* amorphous InGaZnO4, Mo on In's site, mean over sites, Fermi level at the valence band's top, against bcc Mo and tetragonal In: r2SCAN meta-GGA (remark: the same calculation in HSE06 failed its lab check; a learned potential made the glass) formation energy of the defect with charge +3 -4.47 eV, formation energy of the defect with charge +2 -3.27 eV, formation energy of the defect with charge +1 -1.48 eV